Simulation summary

SnO2 (P42/mnm) with Ta on 3.12% of the Sn sites (8.6×10²⁰ cm⁻³), periodic array of neutral dopants, at the undoped r2SCAN lattice, no spin-orbit coupling
functional: DFT-r2SCAN
remark: not checked against measurements
mean energy of the lowest Ta d level in the conduction band (above the valence band edge): 3.33 eV
bottom of the lowest Ta d level in the conduction band (above the valence band edge): 3.24 eV
top of the lowest Ta d level in the conduction band (above the valence band edge): 3.38 eV
filling of the lowest Ta d level in the conduction band: 0.0 %
share on Ta of the lowest Ta d level in the conduction band: 60 %

Ta-doped In2O3 (Ia-3, 9.5×10²⁰ cm⁻³, 3.12% of In sites substituted), neutral impurity under periodic boundary conditions, site surrounded by 6 O, site-symmetry group 2, cell held at the undoped r2SCAN lattice, without spin-orbit coupling
functional: TASK on r2SCAN geometries
remark: not checked against measurements; another form is close in energy, and other methods may prefer it
mean energy of the lowest Ta d level in the conduction band (above the valence band edge): 4.83 eV
bottom of the lowest Ta d level in the conduction band (above the valence band edge): 4.59 eV
top of the lowest Ta d level in the conduction band (above the valence band edge): 5.01 eV
filling of the lowest Ta d level in the conduction band: 0.0 %
share on Ta of the lowest Ta d level in the conduction band: 51 %